{"compound": "hydroxylated (111) surface of bixbyite-type In2O3 with a bridging OH coverage of 3.4 nm⁻²", "system": "surface In atom (bonded to 5 O; 1.5 Å below the adsorbate-free surface's top heavy atom) beside the adsorbed product of the step O-GaMe2* + H2O → O-GaMe(OH)* + CH4 (earlier: GaMe3 binds at O-H and loses Me as CH4), surface coverage 0.56 nm⁻²", "method": "r2SCAN ΔSCF on r2SCAN+rVV10 geometries", "remark": "its lab check passed, but had no case like this; the product may have lower forms", "In 3d5/2 relative binding energy (substrate line set to zero) [eV]": 0.51, "initial-state contribution to the substrate-referenced indium 3d5/2 binding-energy shift [eV]": 0.47, "final-state relaxation term in BE(In 3d5/2) − BE(substrate In 3d5/2) [eV]": 0.04}
{"compound": "amorphous InGaZnO4 with 6.9 OH groups/nm²", "system": "surface In atom (bonded to 5 O, and to O of the adsorbate; 1.2 Å below the adsorbate-free surface's top heavy atom) beside the adsorbed product of the step O-Sn(OMe)3* + H2O → O-Sn(OH)(OMe)2* + MeOH (earlier: Sn(OMe)4 monomer binds at O-H and loses OMe as MeOH), surface coverage 0.86 nm⁻²", "method": "r2SCAN ΔSCF on r2SCAN+rVV10 geometries", "remark": "its lab check passed, but had no case like this; one small patch, and a learned potential made the glass; the surface is metastable, as it has a lower form; the product may have lower forms", "In 3d5/2 relative binding energy (substrate line set to zero) [eV]": 0.53, "initial-state contribution to the substrate-referenced indium 3d5/2 binding-energy shift [eV]": 0.25, "final-state relaxation term in BE(In 3d5/2) − BE(substrate In 3d5/2) [eV]": 0.28}